Computed values

LDA predicts that the (100) facet of CoTiGe₂ (space group P4/nmm, No. 129) (7.4 Å film) has a work function of 4.59 eV.
HISS predicts that the (100) facet of Ga₂Co₅Mn (space group I4/mmm, No. 139) (4.0 Å film) (remark: doubtful) has a work function of 4.24 eV.
HSE12s gives the (010) facet of Zn₅Co₂La (space group Immm, No. 71) (3.6 Å film) a work function of 3.63 eV.
LDA gives the (010) surface of Ca3Ni2Sn4 (space group C2/m) (9.1 Å film) a work function of 4.06 eV.